First-principles data

[DFT (PBEsol)] RP-phase Sr2TiO4, (001) film clamped to the lattice of SrVO3, space group I4/mmm, the ideal Ruddlesden-Popper cell's axes a ≤ b, single domain at 0 K and fixed strain (remark: the same calculation in r2SCAN+rVV10 missed its lab check): directionally averaged static relative permittivity εr = 42.0, static dielectric constant εs normal to the film plane = 22.3, static dielectric constant along a = 51.8, b-axis static dielectric constant = 51.8, static εr along c = 22.3
[hybrid DFT (HSE06)] monoclinic (P21/c) HfO2 with Al on 3.12% of the cation sites and Nb on 3.12% of the cation sites, stress-free, one quasi-random Hf30AlNbO64 cell: orientationally averaged static dielectric constant, clamped cell = 17.6, smallest principal component of the clamped static dielectric tensor = 14.8, intermediate principal static dielectric constant at constant strain = 18.2, highest principal static relative permittivity at constant strain = 19.9
[DFT (r2SCAN)] monoclinic HfO2, space group P21/c, with Gd on 3.12% and Nb on 3.12% of cation sites, fully relaxed, single Hf30GdNbO64 SQS: orientationally averaged static dielectric constant, clamped cell = 18.2, smallest principal component of the clamped static dielectric tensor = 14.9, intermediate principal static dielectric constant at constant strain = 18.9, highest principal static relative permittivity at constant strain = 20.8
[hybrid DFT (HSE06)] layered Al-doped Pca2₁ ZrO2, Al on 12.5% of cation sites filling adjacent cation planes ⊥ b in turn, with compensating vacancies on 3.12% of O sites, fully relaxed Zr28Al4O62 supercell (remark: the polar phase is strongly distorted; linear only in small fields): orientationally averaged static dielectric constant, clamped cell = 28.7, κ along the long axis a (static, fixed strain) = 20.4, static dielectric constant along b at fixed strain = 27.1, clamped static relative permittivity along the polar axis c = 38.7
[DFT (r2SCAN)] P42/nmc tetragonal ZrO2 containing 6.25% yttrium and 6.25% niobium on the metal sites, epitaxial constraint: polar phase (001), biaxial strain 0%, orientation of lowest energy for this phase, 1 SQS, Zr28Y2Nb2O64 (remark: the same calculation in r2SCAN+rVV10 missed its lab check): orientationally averaged static dielectric constant, clamped cell = 52.2, static κ normal to the film at fixed strain, in-plane fourfold axis = 71.9, smallest principal component of the clamped static dielectric tensor = 19.0, intermediate principal static dielectric constant at constant strain = 65.6, highest principal static relative permittivity at constant strain = 72.1
[r²SCAN+rVV10] HfO2, tetragonal, S.G. P42/nmc, coherent with the (001) plane of the polar phase at +1% biaxial strain, in its own most stable orientation (remark: this method missed its lab check; linear only in small fields; functionals disagree widely): orientationally averaged static dielectric constant, clamped cell = 160.3, static κ normal to the film at fixed strain, in-plane fourfold axis = 218.7, smallest principal component of the clamped static dielectric tensor = 16.4, intermediate principal static dielectric constant at constant strain = 218.5, highest principal static relative permittivity at constant strain = 246.1
[r²SCAN+rVV10 with PBEsol's Born charges and ε∞] BaTiO3 perovskite (1 Ca_Ti + 1 O vacancy per 8 f.u.), minimum-energy configuration among those sampled, fully optimized, P1 symmetry, a ≤ b ≤ c in pseudocubic notation, monodomain, clamped-cell response at 0 K (remark: this method missed its lab check; a lower form of the perovskite cell exists; functionals give different space groups; the cell is polar, so this may be a frozen ferroelectric's response): directionally averaged static relative permittivity εr = 93.2, static dielectric constant along a = 235, b-axis static dielectric constant = 23.4, static εr along c = 20.8
[r²SCAN+rVV10] P42/nmc tetragonal ZrO2 containing 12.5% gadolinium and 12.5% tantalum on the metal sites, fully relaxed, single Zr24Gd4Ta4O64 SQS (remark: this method missed its lab check): orientationally averaged static dielectric constant, clamped cell = 36.4, smallest principal component of the clamped static dielectric tensor = 24.1, intermediate principal static dielectric constant at constant strain = 42.2, highest principal static relative permittivity at constant strain = 43.0
[r²SCAN+rVV10] polar orthorhombic (Pca21) ZrO2 with Lu on 6.25% of the cation sites and compensating vacancies on 1.56% of the O sites, (001) film, +2% epitaxial strain, one Zr30Lu2O63 SQS supercell (remark: not checked against measurements): orientationally averaged static dielectric constant, clamped cell = 27.1, static dielectric constant normal to the film at fixed strain = 29.0, tr(ε∞)/3 = 4.97, κ along the long axis a (static, fixed strain) = 22.2, static dielectric constant along b at fixed strain = 30.2, clamped static relative permittivity along the polar axis c = 29.0
[DFT (LDA)] P42/nmc-phase ZrO2 whose cation sites are 12.5% Er and whose O sites are 3.12% vacant, the vacancies compensating the dopant, fully relaxed, single Zr28Er4O62 SQS (remark: the same calculation in r2SCAN+rVV10 missed its lab check): orientationally averaged static dielectric constant, clamped cell = 32.1, smallest principal component of the clamped static dielectric tensor = 26.7, intermediate principal static dielectric constant at constant strain = 34.1, highest principal static relative permittivity at constant strain = 35.5
[DFT (PBEsol)] perovskite-phase CaTiO3 with La occupying 2 of the Ca sites and Ga occupying 2 of the Ti sites in 8 formula units, one quasi-random cell, stress-free, space group Pm, pseudocubic axes a ≤ b ≤ c, single domain at 0 K and fixed strain (remark: the same calculation in r2SCAN+rVV10 missed its lab check; the perovskite cell's tilts and polarity may come from its cation order; a very soft mode makes the permittivity uncertain along one axis; functionals disagree over twofold along one direction; the cell is polar, so this may be a frozen ferroelectric's response; r2SCAN+rVV10 overestimates undoped CaTiO3's permittivity): directionally averaged static relative permittivity εr = 272, static dielectric constant along a = 344, b-axis static dielectric constant = 371, static εr along c = 101
[DFT (PBEsol)] polar orthorhombic (Pca21) ZrO2 with La on 12.5% of the cation sites and compensating vacancies on 3.12% of the O sites, (001) film, 0% epitaxial strain, one Zr28La4O62 SQS supercell (remark: not checked against measurements; the polar phase is strongly distorted): orientationally averaged static dielectric constant, clamped cell = 32.1, static dielectric constant normal to the film at fixed strain = 38.3, tr(ε∞)/3 = 5.39, κ along the long axis a (static, fixed strain) = 25.0, static dielectric constant along b at fixed strain = 32.9, clamped static relative permittivity along the polar axis c = 38.3
[r²SCAN+rVV10] polar orthorhombic (Pca21) Hf0.5Zr0.5O2 with Sr on 6.25% of the cation sites and compensating vacancies on 3.12% of the O sites, (111) film at -2% biaxial strain, one quasi-random Hf15Zr15Sr2O62 cell (remark: not checked against measurements): orientationally averaged static dielectric constant, clamped cell = 24.1, static dielectric constant normal to the film at fixed strain = 26.7, tr(ε∞)/3 = 4.77, κ along the long axis a (static, fixed strain) = 20.2, static dielectric constant along b at fixed strain = 22.8, clamped static relative permittivity along the polar axis c = 29.4
[hybrid DFT (HSE06)] O-deficient orthorhombic Pca2_1 Hf0.75Zr0.25O2 with uncompensated vacancies on 1.56% of the O sites, fully relaxed, single Hf24Zr8O63 SQS (remark: not checked against measurements): orientationally averaged static dielectric constant, clamped cell = 21.7, tr(ε∞)/3 = 4.65, κ along the long axis a (static, fixed strain) = 19.0, static dielectric constant along b at fixed strain = 23.4, clamped static relative permittivity along the polar axis c = 22.6
[DFT (PBEsol)] HfO2:(Al,Ta) in the polar Pca2₁ phase, on 6.25% and 6.25% of cation sites respectively, (001) film, 0% epitaxial strain, one Hf28Al2Ta2O64 SQS supercell (remark: not checked against measurements): orientationally averaged static dielectric constant, clamped cell = 23.0, static dielectric constant normal to the film at fixed strain = 23.9, tr(ε∞)/3 = 5.13, κ along the long axis a (static, fixed strain) = 19.8, static dielectric constant along b at fixed strain = 25.4, clamped static relative permittivity along the polar axis c = 23.9
[hybrid DFT (HSE06)] monoclinic (P21/c) ZrO2 with Nd on 18.8% of the cation sites and compensating vacancies on 4.69% of the O sites, stress-free, one quasi-random Zr26Nd6O61 cell: orientationally averaged static dielectric constant, clamped cell = 20.2, smallest principal component of the clamped static dielectric tensor = 17.8, intermediate principal static dielectric constant at constant strain = 20.5, highest principal static relative permittivity at constant strain = 22.3
[r²SCAN+rVV10 with PBEsol's Born charges and ε∞] rutile cell of 16 TiO2 formula units in which 1 Ba and 2 Ta occupy Ti sites, most stable configuration found, fully relaxed cell, P1 symmetry, parent rutile axes a ≤ b, monodomain response at 0 K and fixed strain (remark: this method missed its lab check; the rutile cell is partly reconstructed; the rutile cell can't hold a distortion that may lower it; the cell is polar, so this may be a frozen ferroelectric's response; undoped rutile TiO2 comes out much too soft): directionally averaged static relative permittivity εr = 129, static dielectric constant along a = 99.8, b-axis static dielectric constant = 115, static εr along c = 172
[r²SCAN+rVV10] Al-doped tetragonal HfO2 (P42/nmc, 6.25% cation substitution, 1.56% of O sites vacant for charge compensation) with dopants sequentially filling adjacent cation planes perpendicular to the b axis of the polar phase, fully relaxed Hf30Al2O63 supercell (remark: this method missed its lab check; the cell is held, and may deform if free; linear only in small fields): orientationally averaged static dielectric constant, clamped cell = 40.3, smallest principal component of the clamped static dielectric tensor = 20.2, intermediate principal static dielectric constant at constant strain = 41.4, highest principal static relative permittivity at constant strain = 59.4
[DFT (PBEsol)] tetragonal (P42/nmc) ZrO2 with Nb on 12.5% of the cation sites and compensating vacancies on 3.12% of the cation sites, stress-free, one quasi-random Zr27Nb4O64 cell (remark: the same calculation in r2SCAN+rVV10 missed its lab check; the tetragonal cell is distorted, and is tetragonal only on average): orientationally averaged static dielectric constant, clamped cell = 50.9, smallest principal component of the clamped static dielectric tensor = 22.3, intermediate principal static dielectric constant at constant strain = 61.8, highest principal static relative permittivity at constant strain = 68.5
[DFT (LDA)] polar orthorhombic (Pca21) ZrO2 with Gd on 6.25% of the cation sites and compensating vacancies on 1.56% of the O sites, (001) film, +2% epitaxial strain, one Zr30Gd2O63 SQS supercell (remark: not checked against measurements): orientationally averaged static dielectric constant, clamped cell = 27.5, static dielectric constant normal to the film at fixed strain = 30.1, tr(ε∞)/3 = 5.41, κ along the long axis a (static, fixed strain) = 22.6, static dielectric constant along b at fixed strain = 29.9, clamped static relative permittivity along the polar axis c = 30.1
[hybrid DFT (HSE06)] tetragonal P42/nmc phase of HfO2 with Mo substituting on 12.5% of the cation sublattice, charge-balanced by vacancies on 6.25% of the cation sites, fully relaxed, single Hf26Mo4O64 SQS (remark: the same calculation in r2SCAN+rVV10 missed its lab check; the tetragonal cell is distorted, and is tetragonal only on average): orientationally averaged static dielectric constant, clamped cell = 28.9, smallest principal component of the clamped static dielectric tensor = 18.4, intermediate principal static dielectric constant at constant strain = 29.6, highest principal static relative permittivity at constant strain = 38.7
[DFT (PBEsol)] rutile cell of 8 TiO2 formula units in which 1 B and 1 Ta occupy Ti sites, most stable configuration found, fully relaxed cell, P1 symmetry, parent rutile axes a ≤ b, monodomain response at 0 K and fixed strain (remark: the same calculation in r2SCAN+rVV10 missed its lab check; the cell is polar, so this may be a frozen ferroelectric's response; undoped rutile TiO2 comes out much too soft): directionally averaged static relative permittivity εr = 78.9, static dielectric constant along a = 66.4, b-axis static dielectric constant = 97.1, static εr along c = 73.4
[DFT (LDA)] P42/nmc-phase Hf0.5Zr0.5O2 whose cation sites are 12.5% Nd and whose O sites are 3.12% vacant, the vacancies compensating the dopant, fully relaxed, single Hf14Zr14Nd4O62 SQS (remark: the same calculation in r2SCAN+rVV10 missed its lab check): orientationally averaged static dielectric constant, clamped cell = 33.6, smallest principal component of the clamped static dielectric tensor = 25.8, intermediate principal static dielectric constant at constant strain = 33.0, highest principal static relative permittivity at constant strain = 41.9
[DFT (PBEsol)] polar orthorhombic (Pca21) ZrO2 with Y on 6.25% of the cation sites and compensating vacancies on 1.56% of the O sites, (111) film, 0% epitaxial strain, one Zr30Y2O63 SQS supercell (remark: not checked against measurements): orientationally averaged static dielectric constant, clamped cell = 26.6, static dielectric constant normal to the film at fixed strain = 26.4, tr(ε∞)/3 = 5.42, κ along the long axis a (static, fixed strain) = 22.4, static dielectric constant along b at fixed strain = 28.4, clamped static relative permittivity along the polar axis c = 29.1
[r²SCAN+rVV10] Gd,Ge-codoped t-ZrO2 (P42/nmc) with 6.25% Gd and 3.12% Ge on the cation sublattice and 1.56% of O sites vacant for charge compensation, fully relaxed, single Zr29Gd2GeO63 SQS (remark: this method missed its lab check): orientationally averaged static dielectric constant, clamped cell = 34.6, smallest principal component of the clamped static dielectric tensor = 21.7, intermediate principal static dielectric constant at constant strain = 38.9, highest principal static relative permittivity at constant strain = 43.1
[DFT (LDA)] P42/nmc tetragonal Hf0.5Zr0.5O2 containing 6.25% yttrium and 6.25% tantalum on the metal sites, fully relaxed, single Hf14Zr14Y2Ta2O64 SQS (remark: the same calculation in r2SCAN+rVV10 missed its lab check; linear only in small fields): orientationally averaged static dielectric constant, clamped cell = 49.1, smallest principal component of the clamped static dielectric tensor = 23.5, intermediate principal static dielectric constant at constant strain = 56.7, highest principal static relative permittivity at constant strain = 67.1
[DFT (PBEsol)] perovskite BaTiO3 with 1 Ti substituting for Ba and 1 Ba vacancy per 8 formula units, 0 K clamped monodomain response, lowest-energy atomic arrangement found, zero-stress geometry in Pm, axes apc ≤ bpc ≤ cpc (remark: the same calculation in r2SCAN+rVV10 missed its lab check; the cell is polar, so this may be a frozen ferroelectric's response): directionally averaged static relative permittivity εr = 49.4, static dielectric constant along a = 88.1, b-axis static dielectric constant = 44.8, static εr along c = 15.4
[DFT (r2SCAN)] C-doped t-HfO2 (P42/nmc, 6.25% C on cation sites), fully relaxed, single Hf30C2O64 SQS (remark: the same calculation in r2SCAN+rVV10 missed its lab check; the tetragonal cell is distorted, and is tetragonal only on average; the cell is held, and may deform if free): orientationally averaged static dielectric constant, clamped cell = 30.3, smallest principal component of the clamped static dielectric tensor = 22.2, intermediate principal static dielectric constant at constant strain = 33.8, highest principal static relative permittivity at constant strain = 34.8
[DFT (LDA)] monoclinic (P21/c) HfO2 with Sn on 25% of the cation sites, stress-free, one quasi-random Hf24Sn8O64 cell: orientationally averaged static dielectric constant, clamped cell = 17.7, smallest principal component of the clamped static dielectric tensor = 14.4, intermediate principal static dielectric constant at constant strain = 17.8, highest principal static relative permittivity at constant strain = 21.0
[DFT (PBEsol)] P42/nmc tetragonal ZrO2 containing 12.5% scandium and 12.5% niobium on the metal sites, fully relaxed, single Zr24Sc4Nb4O64 SQS (remark: the same calculation in r2SCAN+rVV10 missed its lab check): orientationally averaged static dielectric constant, clamped cell = 50.5, smallest principal component of the clamped static dielectric tensor = 21.4, intermediate principal static dielectric constant at constant strain = 58.3, highest principal static relative permittivity at constant strain = 71.7
[DFT (LDA)] tetragonal P42/nmc phase of HfO2 with 1.56% of the O sublattice left vacant without charge compensation, lattice-matched to the (001) plane of the polar phase at 0% biaxial strain, in its own lowest-energy orientation, Hf32O63 supercell (remark: the same calculation in r2SCAN+rVV10 missed its lab check; functionals disagree widely): orientationally averaged static dielectric constant, clamped cell = 68.8, static κ normal to the film at fixed strain, in-plane fourfold axis = 95.8, smallest principal component of the clamped static dielectric tensor = 17.8, intermediate principal static dielectric constant at constant strain = 89.5, highest principal static relative permittivity at constant strain = 99.0
[r²SCAN+rVV10] monoclinic (P21/c) HfO2 with Ti on 12.5% of the cation sites, stress-free, one quasi-random Hf28Ti4O64 cell: orientationally averaged static dielectric constant, clamped cell = 19.8, smallest principal component of the clamped static dielectric tensor = 15.4, intermediate principal static dielectric constant at constant strain = 21.0, highest principal static relative permittivity at constant strain = 22.9